PBEsol gives NaZnSb (P4/nmm) (-1.5% equibiaxial strain in (001)) a density of states within about 0.2 eV of the Fermi energy of 0.101 states/eV per atom, a strain-induced change in total energy of 2.762 meV per atom and a direction-averaged in-plane stress σip (positive for tension) of -1.203 GPa.

HSE06 gives RhAg2Cu2Al5 (Cm) a density of states within about 0.2 eV of the Fermi energy of 0.219 states/eV per atom.

PBEsol gives AgCu2GaTe4 (I-42m) (+2% equibiaxial strain in (001)) a density of states within about 0.2 eV of the Fermi energy of 0.565 states/eV per atom, a strain-induced change in total energy of 2.903 meV per atom and a direction-averaged in-plane stress σip (positive for tension) of 0.947 GPa.

r²SCAN+SOC gives Zr3O (R-3c) (uniaxial strain ε = +1.5% along [11-20]) a density of states within about 0.2 eV of the Fermi energy of 0.390 states/eV per atom, a strain-induced change in total energy of 1.820 meV per atom and a uniaxial normal stress (compression negative) of 2.188 GPa.

LAK gives Ti3Ag3Pt2 (R-3m) a density of states within about 0.2 eV of the Fermi energy of 0.983 states/eV per atom.

PBEsol gives La5Bi4As (Immm) a density of states within about 0.2 eV of the Fermi energy of 0.165 states/eV per atom.

PBEsol gives Ba2ScBiN6 (P4/mmm) (uniaxial strain ε = +0.8% along [110]) a density of states within about 0.2 eV of the Fermi energy of 1.036 states/eV per atom, a strain-induced change in total energy of 0.153 meV per atom and a uniaxial normal stress (compression negative) of 0.453 GPa.

r²SCAN predicts that Cu8Al (C2/m) (remark: doubtful) has a density of states within about 0.2 eV of the Fermi energy of 0.284 states/eV per atom.

PBEsol gives HfNiSiAs (P4/nmm) a density of states within about 0.2 eV of the Fermi energy of 0.722 states/eV per atom, a degree of spin polarisation around EF of -20.06 % and a max. atomic spin moment ms of 0.138 μ_B.

optB88-vdW predicts that TiCrP (P-62m) has a density of states within about 0.2 eV of the Fermi energy of 0.558 states/eV per atom.

r²SCAN gives Heusler Ni2CuSn (uniaxial strain ε = +2% along [110]) a density of states within about 0.2 eV of the Fermi energy of 0.539 states/eV per atom, a ⟨vF⟩ of 6.194 10⁵ m/s, a strain-induced change in total energy of 0.734 meV per atom and a uniaxial normal stress (compression negative) of 0.673 GPa.

PBEsol gives ZrNbGa (I4/mmm) (ε = +3% along [110], all other strain components zero) a density of states within about 0.2 eV of the Fermi energy of 0.848 states/eV per atom, a strain-induced change in total energy of 13.33 meV per atom and a uniaxial normal stress (compression negative) of 7.774 GPa.

PBEsol predicts that HfCrIr6 (P4/mmm) has a density of states within about 0.2 eV of the Fermi energy of 0.624 states/eV per atom, a degree of spin polarisation around EF of 25.02 %, a max. atomic spin moment ms of 0.904 μ_B, a magneto-crystalline anisotropy energy per atom (positive values indicate an easy axis) of -0.005 meV per atom, a MAE density (easy axis if positive) of -0.058 MJ/m³ and an orbital moment of the most magnetic element of 0.035 μ_B.

r²SCAN+rVV10 gives YNb2Ru3 (P4/mmm) a density of states within about 0.2 eV of the Fermi energy of 0.796 states/eV per atom.

WC predicts that RuCu2 (P-3m1) has a density of states within about 0.2 eV of the Fermi energy of 0.857 states/eV per atom and a ⟨vF⟩ of 4.283 10⁵ m/s.

WC predicts that Sc5CN4 (I4/m) has a density of states within about 0.2 eV of the Fermi energy of 0.307 states/eV per atom.

r²SCAN gives TiIn (P4/mmm) a density of states within about 0.2 eV of the Fermi energy of 1.156 states/eV per atom and a ⟨vF⟩ of 2.825 10⁵ m/s.

LDA predicts that Mg4IrAuIn2 (P-6m2) has a density of states within about 0.2 eV of the Fermi energy of 0.362 states/eV per atom.

r²SCAN predicts that NiGa2 (P4/mmm) has a density of states within about 0.2 eV of the Fermi energy of 0.459 states/eV per atom and a ⟨vF⟩ of 7.009 10⁵ m/s.

PBEsol predicts that Mg2CuO2Cl2 (I4/mmm) has a density of states within about 0.2 eV of the Fermi energy of 0.130 states/eV per atom.

TASK gives AuSnSb (F-43m) (remark: doubtful) a density of states within about 0.2 eV of the Fermi energy of 0.264 states/eV per atom.

LAK gives Ag2PdSn (P2_1/m) (+4.5% [010]/[100] shear strain) a density of states within about 0.2 eV of the Fermi energy of 0.316 states/eV per atom.

LAK gives MgHfNi4 (F-43m) (-3.6% equibiaxial strain in (001)) a density of states within about 0.2 eV of the Fermi energy of 0.630 states/eV per atom.

HSE06 predicts that B2 LaIn has a density of states within about 0.2 eV of the Fermi energy of 0.323 states/eV per atom, a ⟨vF⟩ of 5.256 10⁵ m/s, a Hill shear modulus of 25.53 GPa, a Hill Young's modulus EH of 65.67 GPa, a C11 of 66.09 GPa and a C12 of 43.82 GPa.

PBEsol gives Au5Al (P4/mmm) a density of states within about 0.2 eV of the Fermi energy of 0.273 states/eV per atom.

r²SCAN gives ScZrP2 (R-3m) (+2.4% uniaxial strain along [0001], other dimensions held) a density of states within about 0.2 eV of the Fermi energy of 0.384 states/eV per atom, a ⟨vF⟩ of 6.274 10⁵ m/s, a strain-induced change in total energy of 6.236 meV per atom and a uniaxial normal stress (compression negative) of 4.543 GPa.

PBEsol predicts that Ti4MoGeSi2 (Imm2) has a density of states within about 0.2 eV of the Fermi energy of 0.635 states/eV per atom.

LDA predicts that Ti2SnSe6 (P-31m) (same cell size and shape as Hf2SnSe6) has a density of states within about 0.2 eV of the Fermi energy of 0.454 states/eV per atom.

HSE06 predicts that CrNb3C2N2 (P3m1) has a density of states within about 0.2 eV of the Fermi energy of 0.202 states/eV per atom.

PBEsol+SOC predicts that RuMn2Al3 (P4/mmm) has a density of states within about 0.2 eV of the Fermi energy of 0.749 states/eV per atom, a max. atomic spin moment ms of 2.059 μ_B and a maximum on-site orbital magnetic moment (absolute value) of 0.044 μ_B.

HSE06 predicts that Zr4As3O (Cmmm) has a density of states within about 0.2 eV of the Fermi energy of 0.385 states/eV per atom.

SCAN+rVV10 gives Ca2HfZrSb4 (P2/m) a density of states within about 0.2 eV of the Fermi energy of 0.189 states/eV per atom.